First-principles data

Q: What does r2SCAN give for the 119Sn Mössbauer spectrum of Ni8Pt2Sn [C2/m]?
A: The isomer shift against CaSnO3 or SnO2 (Sn) is 1.32 mm/s, the quadrupole splitting (Sn) is 0.12 mm/s, the field gradient Vzz (Sn) is -1.34 ×10²¹ V/m² and the field gradient's asymmetry (Sn) is 0.90.

Q: What does r2SCAN+rVV10 give for the Mössbauer signal from 119Sn nuclei in La2SnAs4 [P-4m2, no. 115]?
A: The isomer shift against CaSnO3 or SnO2 (Sn) is 2.78 mm/s, the quadrupole splitting (Sn) is 0.29 mm/s, the field gradient Vzz (Sn) is -3.52 ×10²¹ V/m² and the field gradient's asymmetry (Sn) is 0.00.

Q: What does r2SCAN+rVV10 give for the Mössbauer signal from 119Sn nuclei in La3SnO [Cmmm, no. 65]?
A: The isomer shift against CaSnO3 or SnO2 (Sn) is 1.82 mm/s, the quadrupole splitting (Sn) is -0.66 mm/s, the field gradient Vzz (Sn) is 7.73 ×10²¹ V/m² and the field gradient's asymmetry (Sn) is 0.43.

Q: What does r2SCAN+rVV10 give for the Mössbauer signal from 119Sn nuclei in NaSn(HPO4)F [Pnma, no. 62]?
A: The isomer shift against CaSnO3 or SnO2 (Sn) is 3.15 mm/s, the quadrupole splitting (Sn) is 2.29 mm/s, the field gradient Vzz (Sn) is -27.6 ×10²¹ V/m² and the field gradient's asymmetry (Sn) is 0.03.